First-principles data

rev-vdW-DF2 gives the reaction Ti(NH)Br2* → TiNBr2* + H* on N/Ti-terminated TiN(100) (remark: this method missed its lab check) a barrier height from the adsorbed reactant to the transition state of 1.22 eV.
rev-vdW-DF2 predicts that SiBrI2 adsorbed on Si-terminated TaSi2(10-12) (remark: this method missed its lab check) has an energy of formation from HBr(g), SiH4(g), HI(g) and H2(g) of -3.55 eV.
LDA + Kubo-Greenwood on PBEsol geometries gives Ir20Si80 in the amorphous state (melt-quenched, atoms at rest) (remark: the same calculation in r2SCAN missed its lab check on glasses; the true value may be far higher, owing to localization; such Si-rich glasses come out far too low; not fully relaxed; a learned potential made the glass) a residual electrical resistivity of 320 uOhm cm.
PBEsol at r²SCAN's lattice predicts that C_Si-Mg_Si in beta-silicon nitride (charge -2, C1 symmetry, local vibrational mode: the 3rd highest of 3 found about its light atoms, mostly of atoms other than the defect's C, in a phonon gap) (remark: its lab check passed, but had no case like this; further local modes may be missing) has a harmonic wavenumber of 776 cm^-1.
scalar-relativistic r²SCAN gives an isolated neutral Na–Co atom pair (lowest electronic state found, the interaction energy over the bare nuclei's repulsion) (remark: not checked against measurements; r2SCAN's free Co atom has a configuration that isn't the lowest in CCSD(T)) a screening function Φ(R = 1.4 Å) of 0.00243, a screening function Φ(R = 1.5 Å) of 0.00162, a screening function Φ(R = 1.6 Å) of 0.00105, a screening function Φ(R = 1.8 Å) of 0.000291, a screening function Φ(R = 2 Å) of -0.000187 and a screening function Φ(R = 2.2 Å) of -0.000496.
r2SCAN meta-GGA gives F on O's site in amorphous In-Ga-Zn oxide (In:Ga:Zn = 3:1:2) (remark: a learned potential made the glass; not checked against measurements; some sites trap no further electrons; some of its traps are shallow in r2SCAN, and may ionise in a larger cell) a transition energy E(+1/-1), standard deviation over sites of 0.30 eV.
r²SCAN+rVV10 gives the band of the Si-Si stretch of SiH3 bonded to Si (one mode per cell) at the reacting site after the step Si2H6(g) → Si2H5* + H* (at the two atoms of one dimer (bare Si and bare C)) on clean Si(001)-(2×1) surface (2.4 nm² cell) (remark: the product may have lower forms) a harmonic wavenumber of 423 cm^-1.
RPBE on r²SCAN geometries gives Ru_V in vanadium mononitride (P-6m2, hexagonal) (rich limits set by the pure elements or spontaneous vacancies, ignoring other compounds) (remark: not checked against measurements) a dissolution energy of Ru from bulk Ru (V-rich) of 3.39 eV and a dissolution energy of Ru from bulk Ru (N-rich) of 1.44 eV.
RPBE//r²SCAN+rVV10 gives the reaction O-H* + AlMe2(OiPr) → O-AlMe(OiPr)* + CH4 (first ligand exchange) on α-cristobalite SiO2(101) surface with a single-silanol density of 4.9 nm⁻² (1.63 nm² cell) (remark: not checked against measurements) an adsorption energy before reaction (negative if bound) of -0.42 eV, a reaction energy ΔE, separated reactants → separated products of -2.16 eV, a reaction energy from separated reactants to adsorbed products, before desorption of -2.05 eV and a desorption energy of the gas-phase product of -0.11 eV.
PBE0-D3(BJ) on r²SCAN+rVV10 geometries gives the reaction Si-C + HF → Si-F + H-C of one molecule with one Si-C bond in hydrogenated amorphous silicon carbide (SiC:H) with 42% H (modelled as Si40C44H60) (mean over 3 typical bonds) (remark: the same calculation in r2SCAN+rVV10 missed its lab check on reaction energies; the glass is a bond-switching model) an energy of reaction from the separated gas molecule and glass, negative when energetically favored of -0.12 eV.
HSE06 hybrid DFT predicts that LiCaSi2 (Pnma) (r2SCAN structure, axes b < a < c) has a Fermi velocity averaged over the Fermi surface of 5.08 ×10⁵ m/s.
optB88-vdW//rev-vdW-DF2 predicts that splitting of CH2NH* into CH2* + NH* on the mixed aluminum/rhodium-terminated RhAl(110) surface (remark: not checked against measurements) has a reaction energy relative to isolated adsorbed species, without coadsorbate interactions of -0.01 eV.
r²SCAN on HSE06 geometries gives Ga_Hf in HZO (Pc, monoclinic) (polar orthorhombic phase, Hf and Zr in alternate (001) planes, charge -2, spin 1/2, about C1 symmetry, nucleus: Zr with 7 O at 2.01 to 2.29 Å, 3.46 Å from the atom with the most spin) (remark: this charge is never the stable one; the isotropic part is numerically unsure by about 3 MHz; the isotropic part lacks core polarization; in a test radical the isotropic part was over 25% off the all-electron value) a ⁹¹Zr isotropic hyperfine coupling constant of -3.64 MHz.
optB88-vdW//rev-vdW-DF2 predicts that the bond-breaking step that turns adsorbed CH3N(CH3)CH2CHN(C)CH3 into adsorbed CH3N(CH2)CH2CHN(C)CH3 plus hydrogen adatom on Al/Co-terminated CoAl(110) (remark: the same calculation in rev-vdW-DF2 missed its lab check) has a barrier height from the adsorbed reactant to the transition state of 0.79 eV.
r2SCAN meta-GGA gives a Zn atom (bonded to 3 O; to 4 O without the defect; 2.29 Å from the defect) at an O vacancy (charge 0; the missing O was bonded to 4 Zn; nearest metals Zn at 1.5 Å, Zn at 1.9 Å, Zn at 2.2 Å, Zn at 2.3 Å and Zn at 3.3 Å) in amorphous In-Zn oxide (In:Zn = 1:3) (remark: not checked against measurements; a learned potential made the glass; includes a lasting rearrangement of the glass; with the core hole its sign may differ) a ΔE_B(Zn 1s, initial state) with respect to the pristine-film Zn average of 0.62 eV and a change in the atom's initial-state Zn 1s binding energy on introducing the defect of 0.76 eV.
ωB97M-V//r²SCAN+rVV10 gives the reaction NH3(g) → NH2* + H* (dissociative adsorption) at two neighbouring atoms of a step's edge (bare Si and bare Si) on otherwise H-covered 4H-SiC(000-1) with bilayer steps (2.62 nm² cell) (remark: not checked against measurements; a structure isn't fully relaxed; its electronic state is in doubt) an adsorption energy before reaction (negative if bound) of -1.55 eV and a reaction energy ΔE, separated reactants → product of -4.00 eV.
HSE06 (relaxed in HSE06) predicts that an interstitial O2 molecule in amorphous In-Ga-Zn oxide (In:Ga:Zn = 2:1:1) (at a site beside a void where it rests at charge 0 as a triplet O2 molecule, with O bonded to no metal, and O bonded to Zn at 2.49 Å, Fermi level at the conduction band minimum, against O2 gas) (remark: a learned potential made the glass; not checked against measurements, and a related check on crystals missed; without dispersion; one site in one model) has a formation energy in charge state 0 of 1.28 eV, a formation energy in charge state -1 of 0.62 eV and a formation energy in charge state -2 of 0.35 eV.
r²SCAN + Kubo-Greenwood on PBEsol geometries gives random substitution of tungsten by aluminum in ditungsten nitride (I41/amd, tetragonal) (3.1 per 100 lattice sites, or 5% of the W sites, atoms at rest, averaged over directions) (remark: not checked against measurements) a residual electrical resistivity of 59.4 uOhm cm and a ρ_res/c (c = defect concentration) of 19 μΩ cm per % of sites.
GGA-PBEsol gives the Σ3 (111)[1-10] symmetric tilt grain boundary in bcc Mo (pulled along its normal at 0 K with the lateral lattice held, 30-site bicrystal 4.5 Å across at its narrowest with boundaries 14 Å apart, 520 eV cutoff, strain counted from the clean bicrystal's length, tension positive) a normal traction at 0% strain of -0.6 GPa, a normal traction at 3% strain of 9.4 GPa, a normal traction at 6% strain of 17.3 GPa, a normal traction at 9% strain of 23.7 GPa, a normal traction at 12% strain of 28.9 GPa and a normal traction at 15% strain of 33.1 GPa.
r²SCAN+rVV10 predicts that the reaction Zr* + F* + Hacac(g) → Zr(acac)* + HF(g) at a top Zr atom (originally bonded to 6 F) on (100) surface of β-ZrF4 (1.54 nm² cell) (remark: not checked against measurements) has a reaction energy for uptake of the ligand of -1.09 eV.
LC-ωPBE-D3(BJ)/SMD//B3LYP-D4 predicts that Ga–N bond rupture by aqueous OH⁻ attack on the [Ga(OH)3–NH2]⁻ cluster used to model GaN in alkali (3 further explicit waters, etchant at 1 mol/L, hydrolysis) (remark: this method missed its lab check; continuum solvation is poor at so high a charge; includes the metal's uptake of water; the metal may hold too few waters) has a Gibbs energy change ΔG for forming the prereaction complex from the separated reactants at 25 °C of 15.4 kJ mol⁻¹, a Gibbs energy of activation Δ‡G from separated reactants (gallium–nitrogen bond cleavage, T = 25 °C) of 23.3 kJ mol⁻¹ and a relative Gibbs energy of the post-reaction complex (25 °C, separated reactants as zero) of 4.8 kJ mol⁻¹.
r²SCAN-D4//PBE0-D3(BJ) gives the gas-phase reaction [Au(triaz)]2 → 2 Au(triaz) (triaz: 1,3-diisopropyltriazenido) (remark: not checked against measurements) a dissociation enthalpy ΔH at 298 K of 432.1 kJ mol⁻¹.
optB88-vdW//rev-vdW-DF2 predicts that splitting of Co(CH2CHCH2)(CO)3* into Co(CH2CHCH2)(CO)2* + CO* on the mixed cobalt/silicon-terminated CoSi(100) surface (remark: the same calculation in rev-vdW-DF2 missed its lab check) has a barrier height from the adsorbed reactant to the transition state of 0.27 eV and an energy of the activated complex relative to the reactant in the gas phase of -1.68 eV.
LC-ωPBE-D3(BJ)/SMD//B3LYP-D4 with no outer waters predicts that the aqueous conversion of [Ti(C7H5O2)(OH)3(H2O)2] (distorted octahedral, singlet, ligand bound by 1 carboxyl O) to [Ti(C7H5O2)(OH)3] (trigonal bipyramidal, singlet, ligand bound by 2 carboxyl O) (balanced by liquid water; ligand, in any protonation state: benzoate) (remark: not checked against measurements) has a standard ΔG at 25 °C of -6.0 kJ mol⁻¹.
PBE0-D3(BJ) gives gaseous In(iPr-amd)3 (iPr-amd: N,N'-diisopropylacetamidinato) a μ of 0.11 D, a HOMO level of -5.37 eV, a calculated HOMO-LUMO separation of 5.12 eV, a zero-point vibrational energy (ZPVE) of 1925.4 kJ mol⁻¹, a S°(298 K) of 981 J/(mol K) and a strongest infrared absorption peak, harmonic wavenumber of 1598 cm^-1.
RPBE//r²SCAN+rVV10 gives the reaction PH3(g) → PH2* + H* (dissociative adsorption) at the two atoms of one dimer (bare Si and bare Si) on clean Si(001)-2×1 with a single Sb atom at the nearest non-bonded equivalent surface site (2.36 nm² cell) (remark: not checked against measurements) a reaction energy ΔE, separated reactants → product of -1.80 eV.
ωB97M-V//ωB97X-D3(BJ) predicts that the gas-phase dissociation MgH(iPr)⁺ → Mg(iPr)⁺ + H (remark: not checked against measurements) has a fragmentation energy at 0 K of 1.68 eV.
optB88-vdW//r²SCAN+rVV10 predicts that the reaction C2H3O2* + H* → AcOH at a full inhibitor layer of acetic acid (bound by AcOH + OH* → C2H3O2* + H2O; 3.4 per nm²) on native oxide of tungsten, modeled as amorphous WO3 with 4.1 OH per nm² (1.46 nm² cell) (remark: r2SCAN+rVV10 missed its lab check on layers' densities and losses; one patch of a glass that a learned potential made) has a reaction energy to the adsorbed products of 0.62 eV, a ΔE_rxn to the separated products of 1.44 eV and an E_des of the gaseous product of 0.82 eV.
r2SCAN meta-GGA predicts that Li_Ga-H_i in monoclinic gallia (charge +1, at a 4-fold site of Ga, Cs symmetry, local vibrational mode: the highest of 2 found about its light atoms, mainly a stretch of O-H) (remark: further local modes may be missing) has a harmonic wavenumber of 3656 cm^-1, a harmonic vibrational frequency of the deuterated defect (H → D) of 2660 cm^-1 and a harmonic vibrational frequency with ¹⁸O substituted for ¹⁶O at an O site 0.97 Å from the defect H atom of 3645 cm^-1.
r²SCAN+rVV10 predicts that wurtzite-type ZnO with calcium substituted on 16.7% of the cation sites (stress-free, one quasi-random Zn40Ca8O48 cell) (remark: not checked against measurements) has an ε_⊥(0) relative to c at fixed strain of 8.37 and an ε_∥(0) for E ∥ c at fixed strain of 9.85.
HSE06 hybrid DFT predicts that substitutional Ge on the B site next to V_N in suspended monolayer h-BN (remark: such values missed their lab check) has a (+2/+1) thermodynamic transition level above the valence band edge of -1.10 eV, a Fermi-level position of the +2/+1 charge-state transition, with the vacuum level as zero of -7.67 eV, a (+1/0) thermodynamic transition level above the valence band edge of 0.81 eV, a Fermi-level position of the +1/0 charge-state transition, with the vacuum level as zero of -5.76 eV, a (0/-1) thermodynamic transition level above the valence band edge of 4.84 eV and a Fermi-level position of the 0/-1 charge-state transition, with the vacuum level as zero of -1.73 eV.
harmonic transition-state theory on RPBE//rev-vdW-DF2 predicts that the reaction Ta(N(CH3)2)N* → Ta(N(CH3)2)* + N* on N-terminated ε-TaN(10-11) (remark: the saddle has no imaginary mode on a rigid slab) has a log10 of the rate constant of the forward reaction in s⁻¹ at 200 °C of -5.5, a log10 of the rate constant of the forward reaction in s⁻¹ at 300 °C of -2.3, a log10 of the rate constant of the forward reaction in s⁻¹ at 400 °C of -0.1 and a log10 of the reverse rate constant in s⁻¹ at 300 °C, per site at unit coverages of 4.7.